Simulation summary

Calculations on Hf4MoPd (space group P4/mmm) with r2SCAN yield a DOS within ~0.2 eV of E_F of 1.221 states/eV per atom.
With HSE06, we obtain for the (1 1 1) surface of CaTl₃ (space group Pm3̄m, cubic) (11.0-Å-thick slab) a calculated band gap E_g of 0.00 eV. Experimentally, bulk CaTl3 (Pm-3m) has a band gap of 0 eV (a metal, no gap).